DFT results

r2SCAN+rVV10 run on a shorted capacitor of wurtzite Al0.86Sc0.14N (0001) between WSi2(110) electrodes, 8 cation planes thick, ordered alloy with zigzag chains of the rarer cation, tetragonal WSi2 strained to fit the film, abrupt single-domain model, planes counted from the interface that the polarization points away from (remark: not checked against measurements; the electrode is strained by up to 7.7%; an electrode reconstructed) finished: mean cation Bader charge in cation plane 7 = 2.32 e, mean cation Bader charge in cation plane 8 = 2.19 e
r2SCAN+rVV10 run on shorted FeCAP made of (001)-oriented Pca21 ZrO2 and Mo(110) electrodes, 8 cation planes thick, bcc Mo strained to fit the film, abrupt single-domain model, polarization counted from cubic fluorite, with 1/2 F added for each outermost cation at its top interface, polarized toward the top interface, planes counted from the interface that the polarization points away from (remark: not checked against measurements) finished: mean cation Bader charge in cation plane 7 = 2.68 e, mean cation Bader charge in cation plane 8 = 2.44 e
r2SCAN+rVV10 run on (0001)-oriented wurtzite Al0.67Sc0.33N sandwiched between bottom Pt(111) and top W(110) in short circuit, 8 cation planes thick, ordered alloy with zigzag chains of the rarer cation, fcc Pt and bcc W strained to fit the film, abrupt single-domain model, polarized toward the top interface, planes counted from the interface that the polarization points away from (remark: not checked against measurements; an electrode reconstructed) finished: mean cation Bader charge in cation plane 7 = 2.22 e, mean cation Bader charge in cation plane 8 = 2.10 e
r2SCAN+rVV10 run on a shorted capacitor of wurtzite ZnO (0001) between V-ended VN(111) electrodes, 8 cation planes thick, rock-salt VN strained to fit the film, single domain, planes counted from the interface that the polarization points away from (remark: not checked against measurements; an electrode reconstructed; an interface reacted) finished: mean cation Bader charge in cation plane 7 = 0.96 e, mean cation Bader charge in cation plane 8 = 0.20 e